A surface Hf atom (bonded to 4 O and 2 F, and to C of the adsorbate; 1.1 Å below the adsorbate-free surface's top heavy atom) beside intact adsorbed SiMe3(NHSiMe3) on (001) facet of monoclinic-phase HfO<sub>2</sub>, fluorinated to 7.6 bridging F per nm² (θ = 0.95 nm⁻²) was studied in PBEsol ΔSCF on r²SCAN+rVV10 geometries (remark: its lab check passed, but had no case like this; one of several forms of this termination; the surface is metastable, as it has a lower form; its calibration, in a metal, may not carry over; less sure, as electrons probably drifted into a level that the hole pulls down; less sure for a transition metal in a compound), where its Hf 4f7/2 core-level binding energy (CLBE, from the surface's pre-adsorption vacuum level, aligned to one measured peak) equals 22.25 eV.
Within HSE06 ΔSCF on r²SCAN+rVV10 geometries, a C atom (in C3H9Si; bonded to 3 H and Si; one of 3 alike) of the adsorbed product of the step SiMe3(NMe2) → SiMe3* + NMe2* on bare α-quartz SiO<sub>2</sub>(0001) surface closed by Si–O–Si bridges (θ = 0.70 nm⁻²) (remark: its lab check passed, but had no case like this; the product may have lower forms) is found to have a C 1s core-level binding energy (CLBE, from the surface's pre-adsorption vacuum level, aligned to one measured peak) of 289.58 eV.